Calculated properties

Crystal  Space group  Case  Functional  Result  measured
monoclinic AuCu3Ge4  P2/m, monoclinic  under uniaxial strain of -1.5% in the [100] direction  PBEsol  lattice constant a 4.961 angstrom; b-axis lattice constant 3.921 angstrom; lattice parameter c 6.594 angstrom; density ρ 8.780 g/cm^3; average nearest-neighbor distance 2.474 angstrom; minimum distance from Ge to its nearest neighbors 2.445 angstrom  -
Ta2AsP  Imm2  +2.25% uniaxial strain along [100]  PBE  lattice constant a 3.457 angstrom; b-axis lattice constant 3.391 angstrom; lattice parameter c 11.54 angstrom; density ρ 11.48 g/cm^3; average nearest-neighbor distance 2.573 angstrom; minimum distance from As to its nearest neighbors 2.621 angstrom  -
tetragonal yttrium niobate  P-4m2, tetragonal  under 16 GPa pressure  PBE  lattice constant a 3.519 angstrom; lattice parameter c 5.232 angstrom; density ρ 6.301 g/cm^3; average nearest-neighbor distance 2.086 angstrom; minimum distance from O to its nearest neighbors 2.017 angstrom; largest O–ligand distance in the first coordination shell 2.518 angstrom  YNbO4 (β-fergusonite, C2/c) at ambient pressure: density = 5.57 g/cm³ (calculated from cell)
orthorhombic KNi2ZnF7  Imma, orthorhombic  -  PBE+U  lattice constant a 7.115 angstrom; b-axis lattice constant 7.394 angstrom; lattice parameter c 10.78 angstrom  -